DFT results

HSE predicts that Ga on Sn's site next to Sb on Sn's site in rutile SnO2 (P42/mnm) (charge +1, spin 1/2, about Cs symmetry, nucleus: Ga with 6 O at 1.96 to 2.16 Å, part of the defect, 2.16 Å from the atom with the most spin) (remark: the isotropic part lacks core polarization) has an isotropic hf interaction constant a of ⁶⁹Ga of -32.0 MHz and a Ga-69 dipolar hyperfine constant A_dip (A∥ = A_iso + 2A_dip) of 0.66 MHz.
HSE predicts that Ga-site Re in GaN (charge +3, spin 1/2, about Cs symmetry, nucleus: Ga with 4 N at 1.91 to 2.05 Å, 3.28 Å from the atom with the most spin, mean of 4 alike) (remark: the isotropic part lacks core polarization) has an isotropic hf interaction constant a of ⁶⁹Ga of 52.5 MHz and a Ga-69 dipolar hyperfine constant A_dip (A∥ = A_iso + 2A_dip) of 5.85 MHz.